Crystal  Space group  Functional  Density ρ [g cm⁻³]  Mean nearest-neighbour distance [Å]  Unit-cell parameter a [Å]  Lattice constant c [Å]  Average distance from Rb to its 9 nearest neighbors [Å]
Rb₂MgI₄  I4/mmm, #139  DFT-HSE06  3.758  3.130  5.834  18.25  3.968